DFT results

* W2Ru3Ir3 in Pm, Pd substituting for Ir (site 3 of 3), 1 in 12: PET-OMat-S (machine-learned potential) substitution energy E$_{sub}$ 0.8 eV
* CuSbTe in #62: PET-OMat-S (machine-learned potential) bulk modulus 44 GPa
* PdYGe$_{2}$ in #11, Hf$_\text{Y}$ center, 1 of 8 replaced: r2SCAN+SOC (remark: doubtful: it includes the strain energy of another functional's geometry) substitution energy E$_{sub}$ 1.9 eV
* Ti$_{2}$La$_{5}$O$_{12}$ in #12: r2SCAN+SOC DOS within ~0.4 eV of E$_{F}$ 0.738 states/eV per atom